DFT results

Calculations on the reaction MoBr4* → MoBr3* + Br* on Mo/Si-terminated tetragonal MoSi2(110) with r²SCAN+rVV10//rev-vdW-DF2 (remark: this method puts whole depositions too far uphill) yield a reaction energy with each species adsorbed separately of 0.55 eV.

With r2SCAN, we obtain for an O atom (bonded to 1 In and 2 Ga; 3.00 Å from the defect) at an O vacancy holding two H (charge +2; as one H on metal and a hydroxyl; the missing O was bonded to 2 In, 1 Ga and 1 Zn; nearest metals Ga at 1.7 Å, Zn at 2.2 Å, In at 2.3 Å, In at 2.3 Å and In at 3.7 Å) in amorphous InGaZnO4 cooled from the melt at 270 K/ps (remark: such values missed their lab check; a learned potential made the glass) a ¹⁷O C_Q of 3.92 MHz and an electric-field-gradient (EFG) asymmetry η of 0.16.